{"compound": "SiCl2I* dissociation to SiCl2* + I* on Ni-terminated δ-Ni2Si(100) (cell axes ordered b < a < c)", "method": "harmonic transition-state theory on r2SCAN+rVV10//rev-vdW-DF2", "remark": "the same calculation in rev-vdW-DF2 missed its lab check on barriers", "log10 of the backward rate constant in site⁻¹ s⁻¹ at 300 °C and unit coverages": 5.8}
{"compound": "SiH3OC(CH3)(CHC(CH3)(O))* → acac* + SiH3* on Co(0001)", "system": "acac: acetylacetonate", "method": "harmonic transition-state theory on rev-vdW-DF2", "remark": "this method missed its lab check on barriers; the path may rise further; it probably has a faster way to split; only an estimate, as no saddle converged; further bonds break past the saddle", "log10 of the backward rate constant in site⁻¹ s⁻¹ at 300 °C and unit coverages": -3.9, "log10 of the reaction probability per gas-surface collision at 300 °C": 0.0}
{"compound": "the reaction Al(CH3CH(CH2)CH3)2(acac)* → Al(CH3CH(CH2)CH3)2* + acac* on Al/Ir-terminated IrAl(110)", "system": "acac: acetylacetonate", "method": "harmonic transition-state theory on RPBE//rev-vdW-DF2", "remark": "an earlier saddle may be higher; no saddle, and the path may rise further", "log10 of the backward rate constant in site⁻¹ s⁻¹ at 300 °C and unit coverages": 5.4, "log10 of the reaction probability per gas-surface collision at 300 °C": -23.5}
{"compound": "surface reaction CH2CHC(ads) → CH2(ads) + CHC(ads) on Co/Si-terminated CoSi(100) with preadsorbed Si at a coverage of 15.4 nm⁻²", "system": "1.17 nm² of surface per periodic cell", "method": "harmonic transition-state theory on r2SCAN+rVV10//rev-vdW-DF2", "remark": "the same calculation in rev-vdW-DF2 missed its lab check on clean surfaces' barriers; the surface itself rearranges; the barrier may be too high, as the path starts above the reactants' lowest state; the slab's lower magnetic state isn't used", "log10 of the backward rate constant in site⁻¹ s⁻¹ at 300 °C and unit coverages": -10.3}
{"compound": "CH2CHCCH* → CH2CHCC* + H* step on the Si-terminated PtSi(011) slab (axes b < a < c)", "method": "harmonic transition-state theory on r2SCAN+rVV10//rev-vdW-DF2", "remark": "the same calculation in rev-vdW-DF2 missed its lab check on barriers; the surface itself rearranges", "log10 of the backward rate constant in site⁻¹ s⁻¹ at 300 °C and unit coverages": 0.8}
{"compound": "the reaction SiHI2* → SiI2* + H* on Ni/Si-terminated NiSi(111)", "method": "harmonic transition-state theory on RPBE//rev-vdW-DF2", "remark": "the surface itself rearranges; a bond is so stretched that an adsorbate may be little more than its pieces; no saddle, as the path falls straight to the products", "log10 of the backward rate constant in site⁻¹ s⁻¹ at 300 °C and unit coverages": 5.0}
{"compound": "the reaction O3* → O2* + O* on Rh(111) precovered with 9.9 O per nm²", "system": "1.01 nm² cell", "method": "harmonic transition-state theory on r2SCAN+rVV10//rev-vdW-DF2", "remark": "the same calculation in rev-vdW-DF2 missed its lab check on clean surfaces' barriers; the layer rearranges into a higher form than its reference, and a lower one may exist; the saddle has no imaginary mode on a rigid slab; the search may have missed a lower arrangement of the layer; the slab's lower magnetic state isn't used", "log10 of the backward rate constant in site⁻¹ s⁻¹ at 300 °C and unit coverages": -3.7}
{"compound": "decomposition of surface-bound Ru(PF3) to Ru* and PF3* on Al-terminated RuAl (100)", "method": "harmonic transition-state theory on RPBE//rev-vdW-DF2", "remark": "an adsorbate has partly split", "log10 of the backward rate constant in site⁻¹ s⁻¹ at 300 °C and unit coverages": 1.5}
{"compound": "the reaction Al(C2H5)3* + CoCl2* → Al(C2H5)3Cl* + CoCl* on Al/Co-terminated CoAl(110)", "method": "harmonic transition-state theory on optB88-vdW//rev-vdW-DF2", "remark": "the same calculation in rev-vdW-DF2 missed its lab check on barriers; the program warned about an electronic state; only an estimate, as no saddle converged", "log10 of the backward rate constant in site⁻¹ s⁻¹ at 300 °C and unit coverages": 13.1}
{"compound": "elementary step AlH2F* → AlH2* + F* on the Al-terminated (110) surface of γ-TiAl", "method": "harmonic transition-state theory on r2SCAN+rVV10//rev-vdW-DF2", "remark": "the same calculation in rev-vdW-DF2 missed its lab check on barriers; the slab's lower magnetic state isn't used", "log10 of the backward rate constant in site⁻¹ s⁻¹ at 300 °C and unit coverages": 11.6, "log10 of the reaction probability per gas-surface collision at 300 °C": 0.0}
{"compound": "the reaction BBB* → B2* + B* on Al/Ni-terminated NiAl(110)", "method": "harmonic transition-state theory on rev-vdW-DF2", "remark": "this method missed its lab check on barriers; the surface itself rearranges; the saddle has no imaginary mode on a rigid slab", "log10 of the backward rate constant in site⁻¹ s⁻¹ at 300 °C and unit coverages": 4.1}
{"compound": "surface reaction SiFCH3_ads → CH3_ads + SiF_ads on tetragonal WSi2(112), Si termination", "method": "harmonic transition-state theory on r2SCAN+rVV10//rev-vdW-DF2", "remark": "the same calculation in rev-vdW-DF2 missed its lab check on barriers; the surface itself rearranges", "log10 of the backward rate constant in site⁻¹ s⁻¹ at 300 °C and unit coverages": 0.7}
{"compound": "elementary step CH3* → CH2* + H* over Mo(110) in the presence of 5.3 preadsorbed CH3 species per nm²", "system": "1.12 nm² of surface per periodic cell", "method": "harmonic transition-state theory on RPBE//rev-vdW-DF2", "remark": "the layer rearranges into a higher form than its reference, and a lower one may exist", "log10 of the backward rate constant in site⁻¹ s⁻¹ at 300 °C and unit coverages": 4.4}
{"compound": "the reaction SiHCl3* → SiHCl2* + Cl* on Ni(111)", "method": "harmonic transition-state theory on RPBE//rev-vdW-DF2", "remark": "it probably has a faster way to split; the saddle is mainly another motion than the bond's breaking", "log10 of the backward rate constant in site⁻¹ s⁻¹ at 300 °C and unit coverages": -1.1, "log10 of the reaction probability per gas-surface collision at 300 °C": -13.8}
{"compound": "SiC_ad → C_ad + Si_ad on Al/Sc-terminated Al3Sc(111)", "method": "harmonic transition-state theory on optB88-vdW//rev-vdW-DF2", "remark": "the same calculation in rev-vdW-DF2 missed its lab check on barriers; an adsorbed atom has sunk below the surface", "log10 of the backward rate constant in site⁻¹ s⁻¹ at 300 °C and unit coverages": 0.0}
{"compound": "AlHI* → AlH* + I* on Al/Rh-terminated RhAl(110)", "method": "harmonic transition-state theory on RPBE//rev-vdW-DF2", "log10 of the backward rate constant in site⁻¹ s⁻¹ at 300 °C and unit coverages": 6.8}
{"compound": "the reaction SiH2OC(CH3)(CHC(CH3)(O))* → SiHOC(CH3)(CHC(CH3)(O))* + H* on Ru(10-11)", "method": "harmonic transition-state theory on r2SCAN+rVV10//rev-vdW-DF2", "remark": "the same calculation in rev-vdW-DF2 missed its lab check on barriers; no saddle, as the path falls straight to the products; a reactant or product has no intact minimum; further bonds break past the saddle", "log10 of the backward rate constant in site⁻¹ s⁻¹ at 300 °C and unit coverages": 13.1}
{"compound": "cleavage of iodine from surface-bound AlBrI, with AlBr and I both staying adsorbed, on Al3Ta(110) terminated by aluminum", "method": "harmonic transition-state theory on optB88-vdW//rev-vdW-DF2", "remark": "the same calculation in rev-vdW-DF2 missed its lab check on barriers; the surface itself rearranges", "log10 of the backward rate constant in site⁻¹ s⁻¹ at 300 °C and unit coverages": 10.9}
{"compound": "CH3Br* decomposition to CH3* + Br* on the Si termination of C49-TiSi2(021) in the a < c < b cell setting", "method": "harmonic transition-state theory on RPBE//rev-vdW-DF2", "log10 of the backward rate constant in site⁻¹ s⁻¹ at 300 °C and unit coverages": -8.4, "log10 of the reaction probability per gas-surface collision at 300 °C": -9.4}
{"compound": "NH3* + F* -> NH2* + HF* step on the Si-terminated tetragonal MoSi2(112) slab", "method": "harmonic transition-state theory on r2SCAN+rVV10//rev-vdW-DF2", "remark": "the same calculation in rev-vdW-DF2 missed its lab check on barriers; a lower minimum than the products' lies just after the saddle", "log10 of the backward rate constant in site⁻¹ s⁻¹ at 300 °C and unit coverages": 12.8}
{"compound": "bond scission of adsorbed BH2I that gives BHI* and H* on copper (111)", "method": "harmonic transition-state theory on rev-vdW-DF2", "remark": "this method missed its lab check on barriers; only an estimate, as no saddle converged; a reactant or product has no intact minimum", "log10 of the backward rate constant in site⁻¹ s⁻¹ at 300 °C and unit coverages": 5.8}
{"compound": "elementary step NH3* + O* → NH2* + OH* on N/Ti-terminated TiN(100)", "method": "harmonic transition-state theory on optB88-vdW//rev-vdW-DF2", "remark": "the same calculation in rev-vdW-DF2 missed its lab check on barriers; no saddle was found on the path", "log10 of the backward rate constant in site⁻¹ s⁻¹ at 300 °C and unit coverages": 13.1}
{"compound": "cleavage of chlorine from surface-bound SiHCl3, with SiHCl2 and Cl both staying adsorbed, on CoSi2(111) terminated by silicon", "method": "harmonic transition-state theory on RPBE//rev-vdW-DF2", "log10 of the backward rate constant in site⁻¹ s⁻¹ at 300 °C and unit coverages": -1.8, "log10 of the reaction probability per gas-surface collision at 300 °C": -17.5}
{"compound": "fragmentation of surface-bound Mo(NH3)(CO)2 into surface-bound Mo(CO)2 and NH3 on the (001) face of beta-Mo2N terminated by molybdenum and nitrogen", "method": "harmonic transition-state theory on r2SCAN+rVV10//rev-vdW-DF2", "remark": "the same calculation in rev-vdW-DF2 missed its lab check on barriers; the surface itself rearranges; the program warned about an electronic state", "log10 of the backward rate constant in site⁻¹ s⁻¹ at 300 °C and unit coverages": 3.0}